First-principles data

Crystal & Symmetry & Case & Theory & Variation of the optical absorption onset with polarisation [eV] & Linear absorption coefficient at a wavelength of 589 nm [per μm] & Independent-particle electronic dielectric constant & Abbe number (ν$_d$) \\
\hline
K2SnO3 & Pnma & gap: HSE06, wavelength: 589, thickness: 500 & r2SCAN with independent particles and HSE06's gap & 0.44 & 0.00 & 2.94 & 30.9 \\